Crystal	Case	Method	Remark	EA (adiabatic) [eV]	Anion VDE [eV]
gaseous ZnMe(tBu)	name: (tert-butyl)(methyl)zinc	PBE0-D3(BJ)//ωB97X-D3(BJ)	not checked against measurements; more diffuse functions might bind the anion more; the ion is at best metastable	-0.31	0.26
gaseous ZnEt(vinyl)	name: ethyl(vinyl)zinc	B2GP-PLYP-D3(BJ)//ωB97X-D3(BJ)	not checked against measurements; the ion is at best metastable	-0.41	0.23